orthorhombic GaLaSe₂ [Pmc2₁] was studied in HSE06, where its formation energy per atom equals -1.58 eV per atom.